DFT results

Crystal	System	Functional	Remark	Result
hydroxylated (101) face of α-cristobalite SiO$_{2}$ with 4.9 OH nm⁻² present as single silanols	band of the rock of CH3 bonded to Si (the higher in wavenumber of 2 such; 2 modes per cell) at the reacting site after the step O-H* + SiMe3(NEt2) → O-SiMe2(NEt2)* + CH4, supercell cross-section 1.6 nm²	r2SCAN+rVV10	not checked against measurements; the product may have lower forms	integrated IR absorption intensity per cell, polarised along the surface normal 26 km/mol
otherwise H-covered Si(110)	band of the Sn-H stretch of SnH3 bonded to Si (one mode per cell) at the reacting site after the step SnH4(g) → SnH3* + H* (at two bonded surface atoms (bare Si and bare Si)), 1.3 nm² cell	GGA-PBEsol	not checked against measurements; the product may have lower forms; rough, from few k-points	in-plane IR intensity per cell (x + y) 370 km/mol
β-Si$_{3}$N$_{4}$(0001) surface terminated with 6.0 NH$_{2}$ and 6.0 NH per nm²	band of the N-H stretch of weakly hydrogen-bonded NH bonded to two Si (one mode per cell) at the reacting site after the step N-H* + HfCl4 → N-HfCl3* + HCl, supercell cross-section 1.5 nm²	GGA-PBEsol	not checked against measurements; the product may have lower forms	integrated IR absorption intensity per cell, polarised along the surface normal 15 km/mol